DFT (r2SCAN) gives the (110) surface of tetragonal AgZn2GaS4 [I-42m] a surface energy γ of 0.50 J m⁻².
DFT (r2SCAN) predicts that orthorhombic YHfNi [Cmcm] has a formation energy per atom of -0.23 eV/atom.
r²SCAN+rVV10 gives Ag2CdBr4 [Cmmm] a net magnetization of 0.00 Bohr magnetons per atom.
DFT (r2SCAN) gives ScTi9N9 [P-1] a theoretical density of 5.19 g/cc, a signed distance to the hull of all other phases (positive above) of 18 meV per atom, a crystal binding energy relative to isolated atoms of 6.60 eV/atom and a DOS(EF) of 0.40 per eV per atom.
r²SCAN+rVV10 predicts that tetragonal HfPd7As2 [I4/mmm] has a modulus of rigidity (G) of 45 GPa and a Young's modulus E of 123 GPa.
DFT (r2SCAN) gives trigonal ordered Rb1.5Na0.5RuO4 [P-3m1] a volume of 17.9 Å³ per atom.
DFT (r2SCAN) predicts that orthorhombic Co13Ni3 [Amm2] has a bulk modulus K of 226 GPa.
the RPA on formation and cohesion (on r²SCAN's orbitals) predicts that brownmillerite barium indium oxide has an E_coh (RPA) of 4.66 eV/atom.
DFT (r2SCAN) gives the (170) surface of MnAlB [Cmcm] a work function Φ of 4.38 eV.
DFT (r2SCAN) predicts that rhombohedral Pd3Se2 [R32] has an upper edge of the occupied d band of -1.33 eV.
hybrid DFT (HSE06) gives MoMn2P12 [C2/c] a volume of 14.2 Å³ per atom.
DFT (r2SCAN) predicts that hexagonal V2ZnC [P63/mmc] has a bulk modulus K of 176 GPa.